GaScIn2N4 [Cm, no. 8], under biaxial strain of -2% in the (100) plane | HSE06 hybrid DFT | lattice constant a: 10.62 Å | lattice constant b: 3.131 Å | lattice constant c: 5.416 Å | density: 7.489 g/cm³ | mean distance to the nearest neighbour: 2.178 Å | shortest distance from N to its first shell of neighbours: 2.138 Å
K2NbRuO6 [Fm-3m, no. 225] | SCAN | theoretical band gap: 0.00 eV
Mg3Rh2PdIn3 [P-62m, no. 189] | r2SCAN meta-GGA | density: 7.620 g/cm³ | mean distance to the nearest neighbour: 2.744 Å | lattice constant a: 7.607 Å | lattice constant c: 3.173 Å | mean distance from the Pd site to its 11 nearest neighbours: 2.822 Å
SrCa4CdS6 [C2/m, no. 12] | r2SCAN meta-GGA (remark: without LO-TO splitting) | highest zone-center phonon frequency: 274 cm⁻¹
Nb3AlC [Pm-3m, no. 221] | HSE06 hybrid DFT | volume: 15.6 Å³ per atom
BaCaPd [P21/m, no. 11] | DFT (PBEsol) | theoretical band gap: 0.00 eV
Hf2Nb2CN [Cmmm, no. 65] | DFT (PBEsol) | theoretical band gap: 0.00 eV
Ta2Ti2MoP5 [P-6m2, no. 187] | DFT (PBEsol) | formation energy: -0.99 eV per atom